Calculated properties

Crystal  Symmetry  System  Theory  net spin moment [μB/atom]  experiment
NiFe<sub>2</sub>MoO<sub>6</sub>  R3, No. 146  -  r2SCAN  0.60  -
MnCrGa<sub>2</sub>  Fm-3m, No. 225  -  BLYP  1.04  -
FeWS₃Se  P3m1, No. 156  at 1 GPa  LDA  0.27  -
Ni<sub>3</sub>Fe  R-3m, No. 166  -1% axial strain in the [11-20] direction  PBEsol  1.06  unstrained Ni3Fe (Cu3Au type, Pm-3m): saturation moment per atom = 1.2 μB (ordered, approximate)
MnGe<sub>3</sub>SSe<sub>3</sub>  R3m, No. 160  -  PBEsol  0.62  -
Co<sub>2</sub>RuSi  Fm-3m, No. 225  same cell size and shape as Co<sub>2</sub>FeSi  LAK  1.27  -
Sr<sub>4</sub>La<sub>2</sub>Mn<sub>6</sub>O<sub>13</sub>  Fmmm, No. 69  -  r2SCAN  0.40  -
MnPtPdNi5  Pmmm  -  PBEsol  0.83  -